- Pb(111)–monolayer PtSe2 interface: r2SCAN+rVV10 with HSE06 band edges (remark: this method failed a lab check: a barrier's change between two contacts, against spectra) barrier height ΦBn 0.648 eV, barrier height ΦBp 1.093 eV
- interface between Ni3Al and amorphous HfO2: r2SCAN with HSE06 band edges (remark: a learned potential made the glass; doubtful) barrier height ΦBp 3.849 eV
- Cr3Mo on amorphous SiO2: r2SCAN (remark: a learned potential made the glass) EWF 3.908 eV, workfunction of the detached gate metal 3.966 eV
- β-(InxGa1−x)2O3 (x = 0.125)/β-(AlxGa1−x)2O3 (x = 0.375), (010) orientation, at the in-plane lattice constant of β-Ga2O3: a dielectric-dependent hybrid + spin-orbit coupling band offset CBM(β-Al0.75Ga1.25O3) − CBM(β-In0.25Ga1.75O3) 1.009 eV, computed bandgap of β-In0.25Ga1.75O3 4.846 eV, computed bandgap of β-Al0.75Ga1.25O3 5.781 eV
- In2O3(0001) (corundum type) with a W(110) overlayer: r2SCAN+rVV10 metal–substrate distance 1.92 Å
- LaScO3/SrZr0.25Ge0.75O3 on BiGa0.75In0.25O3(001): a dielectric-dependent hybrid + spin-orbit coupling (remark: this method failed a lab check: barrier for electrons) band offset CBM(SrZr0.25Ge0.75O3) − CBM(LaScO3) -1.678 eV
- PrCd(100) (Pm-3m) grown on AgAlSe2(101) (I-42d): r2SCAN+rVV10 closest atomic contact across the interface 2.83 Å, potential step due to the interface dipole -1.31 eV
- Ibam SiSe2(110) on P21/c NdS2(100): r2SCAN+rVV10 ideal work of separation 0.37 J/m^2, closest atomic contact across the interface 3.29 Å, potential step due to the interface dipole -1.00 eV
- Mo0.75W0.25Se2 on SnS: r2SCAN+rVV10 with HSE06 band edges band offset CBM(Mo0.75W0.25Se2) − CBM(SnS) -0.749 eV
- TiCo2/GaN(0001): r2SCAN with HSE06 band edges (remark: this method failed its lab check) barrier height ΦBn 0.78 eV, barrier height ΦBp 2.38 eV
- LuTaO4(010) (P2/c)/SiO2(110) (I-42d): r2SCAN+rVV10 with HSE06 band edges band offset VBM(LuTaO4) − VBM(SiO2) 0.53 eV, band offset CBM(LuTaO4) − CBM(SiO2) -1.59 eV
- Zr5Si3/BeTe(001): r2SCAN with HSE06 band edges (remark: this method failed a lab check: a barrier's change between two contacts on one III–V crystal; this method failed a lab check: a barrier's change between two nitrides or other such compounds on Si or Ge) barrier height ΦBn 1.43 eV, barrier height ΦBp 0.98 eV
- IrSn2/GaN(0001): r2SCAN with HSE06 band edges (remark: this method failed its lab check) barrier height ΦBn 0.72 eV, barrier height ΦBp 2.43 eV
- BaSi6/Si(001), with Hf segregation: r2SCAN specific interface energy γi 0.36 J/m^2
- V3Rh/CdTe(110): r2SCAN with HSE06 band edges (remark: this method failed its lab check) barrier height ΦBn 0.04 eV, barrier height ΦBp 1.20 eV
- olivine-structured BeAl2O4(100) with a Pd(111) overlayer: r2SCAN+rVV10 with HSE06 band edges barrier height ΦBn 5.83 eV